Simulation summary

Formula, Symmetry, Theory, Mean distance from P to its 9 nearest neighbours [Å], Mean distance from As to its 9 nearest neighbours [Å]
K4Na4AsPCl2, Pm, PBEsol, 3.107, 3.151